Task: estimate the DFT (PBEsol) result for stannite-type copper manganese tin selenide.
Answer: D_calc 5.586 g/cc, average nearest-neighbour interatomic distance 2.426 Å, lattice parameter along the a axis 5.699 Å, length of lattice vector c 11.29 Å and ⟨d⟩ from the Mn site to its 4 NNs 2.470 Å
As measured, it has a density of 5.43 g/cm³ (tetragonal, X-ray density) and a = 5.762 Å (tetragonal).

Task: estimate the DFT (PBE) result for the Sc-Co-Ni-Al compound Sc6Co6NiAl16 [Fm-3m, cubic].
Answer: magnetic moment per atom 0.00 μB/atom